DFT results

NiNb2S6 in C2/m, no. 12, v_S^0 center (next to 2 Nb and 1 Ni), supercell size: 27 atoms | r²SCAN+rVV10 | average outward relaxation of the first-neighbor shell around the defect 0.048 angstrom | largest displacement magnitude among host-lattice atoms 0.283 angstrom
FeGaGe in Fddd, no. 70, Sn_Ge center, 25% Sn-doped | DFT (LDA) | near-Fermi-level density of states (DOS, window half-width ≈ 0.4 eV) 0.586 states/eV per atom | spin polarization near EF -26.17 % | net magnetic moment of the simulation cell (spin only) 4.449 μB | maximum local spin moment 1.240 μB
LaSc3O6 in R3, no. 146, Cu_i^0 center, supercell size: 40 atoms | DFT-HSE06 | calculated maximum gap around the Fermi energy 3.374 eV | calculated HOMO-LUMO gap 1.303 eV | net magnetic moment of the simulation cell (spin only) 1 μB | maximum local spin moment 0.276 μB
beta-niobium subcarbide | DFT-r2SCAN | near-Fermi-level density of states (DOS, window half-width ≈ 0.4 eV) 0.451 states/eV per atom
RhGa4 in P-421c, no. 114, (110) face, 10.5 Å slab | DFT-r2SCAN | average nearest-neighbour interatomic distance 2.513 angstrom | vertical distance between the film's topmost and bottommost nuclei 10.06 angstrom | shortest nearest-neighbor distance 2.441 angstrom
Ba6TiO8 in Fm-3m | DFT-HSE06 (remark: doubtful: two programs disagree under PBEsol) | formation energy -2.8 eV atom⁻¹
RaSrCdSb2 in Cmc21, no. 36 | PET-MAD-S 1.6 (machine-learned potential) | Hill-averaged shear modulus GH 18.98 GPa | E_VRH 47.69 GPa | νH 0.257 | longitudinal sound speed in the polycrystalline material 3.099 km s⁻¹ | transverse elastic wave velocity in the polycrystal 1.774 km s⁻¹ | θD^el 176.3 K
barium ruthenate in P63mc, no. 186 | r²SCAN+SOC (remark: doubtful: the cell's symmetry or starting geometry may have kept it from a lower structure) | near-Fermi-level density of states (DOS, window half-width ≈ 0.4 eV) 0.576 states/eV per atom